Compound, Symmetry, Case, Method, Lattice parameter along the a axis [Å], c [Å], Theoretical density [g/cm3], ⟨d_NN⟩ [Å], Distance from strontium to the closest atom in its first coordination shell [Å], First-shell Sr bond distance (max.) [Å]
SrBaRhO4, I4mm, -2.4% biaxial strain in the (001) plane, GGA-PBEsol, 3.835, 13.12, 6.748, 2.152, 2.590, 2.717